DFT results

[r2SCAN+U] Mg₃WO₆ (R-3): shear modulus of elasticity = 73 GPa, Young's modulus of elasticity = 187 GPa
[r2SCAN meta-GGA] Ni3CoO6 (R-3): shear modulus of elasticity = 102 GPa, Young's modulus of elasticity = 267 GPa